formula & symmetry & system & theory & remark & E_surf [J m-2] \\
\hline
MgFe2AlN4 & I-4 & (102) surface & r²SCAN & - & 1.7 \\
LiMoOCl₂F₃(011) & No. 2 & - & r2SCAN+rVV10 & - & 0.3 \\
Ta₂CuZn₃(10-11) & No. 194 & - & r²SCAN & - & 2.2 \\
Co₄Ge₃Sb₆Se₃(3-1-21) & No. 148 & no spin & r²SCAN & - & 0.9 \\
Sc2VMoC4 & R-3m & (01-15) surface & r²SCAN & - & 1.6 \\
WRu₃(0001) & No. 194 & - & r²SCAN & - & 2.6 \\
MgNiMnF₆(113) & No. 33 & - & r2SCAN+U & - & 0.7 \\
P₂S₃(001) & No. 4 & - & r2SCAN+rVV10 & - & 0.1 \\
Cs4AgCdSnSb & Cm & (010) surface & r2SCAN+rVV10 & - & 0.2 \\
PbMo6O12 & R-3 & (10-10) surface & r²SCAN & may be polar & 1.0 \\
LiIn₃AlAs₃Se₂(001) & No. 44 & - & r2SCAN+rVV10 & - & 0.5 \\
GeSi₂O₆(101) & No. 15 & - & r²SCAN & - & 1.1 \\